First-principles data

CuAu-I ordered InGaAs₂ (P4̄m2, No. 115), Cd_Ga center, (001) layers occupied alternately by In and Ga (in practice a mostly random solid solution), charge q = -1 | r2SCAN (remark: such values missed their lab check; one k-point can split like atoms by about 0.3 eV) | initial-state chemical shift of the As 3d binding energy with respect to the defect-free host, averaged over 4 atoms located 2.6 Å from the center of the defect -0.56 eV
zinc blende gallium arsenide (F4̄3m, No. 216), Cu_Ga-Hᵢ associate, defect charge of -1 | r2SCAN (remark: such values missed their lab check; one k-point can split like atoms by about 0.3 eV) | As 3d binding energy shift relative to defect-free bulk in the initial-state approximation (single atom 2.4 Å from the defect centre) 0.02 eV | initial-state chemical shift of the As 3d binding energy with respect to the defect-free host, averaged over 3 atoms located 2.6 Å from the center of the defect -0.68 eV